Crystal; Case; Functional; Average Bader charge per Ge atom [e]; Average Bader charge per Hf atom [e]; Average Bader charge per Zr atom [e]; Average Bader charge per O atom [e]
Ge-doped antipolar orthorhombic Pbca Hf0.5Zr0.5O2 with 6.25% of the cation sites occupied by Ge; lattice-matched to the polar phase's (001) plane under 0% biaxial strain, own minimum-energy orientation, cation disorder from a single Hf15Zr15Ge2O64 SQS; r2SCAN+rVV10; 2.49; 2.73; 2.69; -1.35